At the RPBE level, B impurity at the Sigma 3 (112) symmetric tilt boundary about [1$\bar{1}$0] in bcc Mo (solute concentration at the boundary of 1 atom/0.73 nm²) (remark: the same calculation in r2SCAN missed its lab check) shows a segregation energy at the most stable site, relative to an interstitial site in bulk Mo (negative = favorable segregation) of -1.22 eV.